Calculated properties

transition-state theory on HSE06-D3(BJ)//r²SCAN+rVV10 predicts that MoCl5 adsorbed on a full inhibitor layer of butyl(dimethylamino)dimethylsilane (bound by SiMe2(nBu)(NMe2) + H* → SiC6H15* + C2H7N; 2.7 per nm²) on amorphous Al₂O₃ with 7.2 OH/nm² (1.11 nm² cell, gas at 10 Pa) (remark: not checked against measurements; one patch of a glass that a learned potential made; the slab has a lower form; with estimated vibrations) has a log10 θ_mol,eq (fractional, non-reactive) at 400 °C of -8.2.
transition-state theory on optB88-vdW//r²SCAN+rVV10 gives PH3 adsorbed on dried amorphous SiO2, with strained, exposed Si and 1.4 free OH per nm² (1.45 nm² cell, gas at 10 Pa) (remark: not checked against measurements; one patch of a glass that a learned potential made; the slab has a lower form) a log10 θ_mol,eq (fractional, non-reactive) at 250 °C of -5.7.